{"formula": "MgZn3Se4", "sg": "P-43m", "case": "on the lattice of MgZn3Po4", "xc": "PET-MAD-S 1.6+D3(BJ) (machine-learned potential)", "polycrystalline longitudinal elastic wave velocity vl [km s⁻¹]": 2.683, "S-wave velocity of the polycrystalline material [km s⁻¹]": 1.735, "ΘD (elastic) [K]": 178.1}
{"formula": "Sr2ZrSnO6", "sg": "Fm-3m", "xc": "HISS", "calculated band gap Eg [eV]": 6.90}
{"formula": "C3H6O", "sg": "P2_1/c", "case": "under an applied pressure of 1.5 GPa", "xc": "HSE06+D3(BJ)", "calculated band gap Eg [eV]": 5.26}
{"formula": "UIr2", "sg": "Fd-3m", "xc": "PET-OMat-S (machine-learned potential)", "wavenumber of the lowest-lying optical phonon at the Brillouin zone centre (negative if imaginary) [1/cm]": 16.70}
{"formula": "A15 Cr3Ir", "case": "+3% equibiaxial strain in (001)", "xc": "r2SCAN", "DOS within ~0.2 eV of EF [states/eV per atom]": 1.514, "total energy per atom referenced to zero strain [meV per atom]": 32.65, "avg. in-plane stress (+ = tension) [GPa]": 13.60}
{"formula": "UAs2", "sg": "Pnma", "case": "+2.4% biaxial strain in the (100) plane", "xc": "SevenNet-0 (machine-learned potential)", "total energy per atom referenced to zero strain [meV per atom]": 8.268, "avg. in-plane stress (+ = tension) [GPa]": 2.492}
{"formula": "rhodium", "case": "+2% [110] uniaxial strain, lateral dimensions fixed", "xc": "GFN1-xTB (tight binding)", "total energy per atom referenced to zero strain [meV per atom]": 6.198, "tension-positive uniaxial stress [GPa]": 5.296}
{"formula": "NiIr7", "sg": "I4/mmm", "case": "in the unit cell of NiCu7", "xc": "MACE-MPA-0 (machine-learned potential)", "bulk modulus B0 [GPa]": 888}
{"formula": "Ti2Nb3Ru5", "sg": "P4/mmm", "xc": "r2SCAN+rVV10", "calculated band gap Eg [eV]": 0.00}
{"formula": "Ni2FeCo", "sg": "I-4m2", "xc": "PBEsol", "orbital magnetic moment of the most magnetic element [Bohr magnetons]": 0.049, "Hill-averaged shear modulus GH [GPa]": 111.6, "Young's modulus (Voigt–Reuss–Hill average) [GPa]": 287.4, "Hill-averaged Poisson ratio": 0.288, "polycrystalline longitudinal elastic wave velocity vl [km s⁻¹]": 6.417, "S-wave velocity of the polycrystalline material [km s⁻¹]": 3.500}
{"formula": "ZnNbVO6", "sg": "Cm", "case": "uniaxially strained by +1% along [100]", "xc": "HSE06", "atomic volume [Å3/atom]": 11.8}
{"formula": "potassium pentasulfide", "sg": "C2/m", "xc": "LDA", "remark": "without LO-TO splitting", "ω_max(Γ) [1/cm]": 467}